When an O atom (neighbours Zn at 1.94 Å (which has 4 O), In at 2.07 Å (6 O), In at 2.10 Å (6 O)) in amorphous InGaZnO4 (cooled at 3 K/ps) (defect-free, quenched sample 3, 1 eV broadening, energy scale calibrated to ZnO's measured peak) is calculated with r2SCAN with half a core hole (remark: such values missed their lab check; a learned potential made the glass), the E_onset (O K-edge, σ = 0.25 Mb) is 531.38 eV, the absorption-weighted mean photon energy ⟨E⟩ at the O K edge from 528 to 548 eV is 538.44 eV, the O K-edge XAS peak position (1st of 5 peaks) is 533.3 eV, the energy of the 2nd of 5 peaks in the O K-edge XANES is 537.3 eV, the photon energy at the 3rd of 5 O K-edge absorption maxima is 539.5 eV and the energy position of peak 4 of 5 in the O K-edge X-ray absorption near-edge structure is 544.0 eV.